Simulation summary

EAM (force field) run on Ti-Al-Co compound Ti₂Al₃Co₃ in R3̄m, rhombohedral finished: B_0 = 125 GPa
PET-MAD-S 1.6 (machine-learned potential) run on fcc Zr finished: B_0 = 73 GPa; vs measured: Zr (P63/mmc): bulk modulus = 94.9 GPa (298 K)
DFT (PBEsol) run on Mg-Cd-Sc-Pb compound MgCd₂Sc₆Pb₃ in C2/m, monoclinic finished: B_0 = 68 GPa
PBEsol+D3(BJ) run on ordered Zn₀.₅Hg₀.₅Se in P4̄m2, tetragonal finished: B_0 = 75 GPa
rVV10 run on In₂PbCl₂Br₂ in C2/m, monoclinic finished: B_0 = 21 GPa
PET-OMAD-S (machine-learned potential) run on Ti-Au-Sn compound TiAu₆Sn in C2/m, monoclinic finished: B_0 = 128 GPa
HISS run on BaTiH4 in R-3m finished: B_0 = 63 GPa
DFT (PBEsol) run on rubidium potassium titanium chloride RbKTiCl₆ in I4̄, tetragonal, in the RbKZrCl₆ lattice finished: B_0 = 6 GPa
DFT (PBEsol) run on Nb-Ru-Co compound Nb₃Ru₅Co₄ in Pmmm, orthorhombic finished: B_0 = 279 GPa
DFT (PBEsol) run on chalcopyrite AgInSe₂ finished: B_0 = 54 GPa; vs measured: bulk modulus = 42 GPa (chalcopyrite)
DFT (PBEsol) run on hexagonal WC finished: B_0 = 409 GPa; vs measured: bulk modulus = 439 GPa (hexagonal)
MACE-MPA-0 (machine-learned potential) run on niobium tantalum carbide Nb₄TaC₄ in I4/m, tetragonal finished: B_0 = 267 GPa
PET-OMat-S (machine-learned potential) run on NiCo3B2 in Fmm2 finished: B_0 = 260 GPa
SevenNet-l3i5 (machine-learned potential) run on W₃GeSi₅ in I4mm, tetragonal finished: B_0 = 216 GPa
SevenNet-l3i5 (machine-learned potential) run on Hf-V-Fe compound Hf₃VFe₄ in P4/mmm, tetragonal finished: B_0 = 197 GPa
DFT (PBEsol) run on Lu2AsTe in P63/mmc, on the lattice of Sc2AsTe finished: B_0 = 117 GPa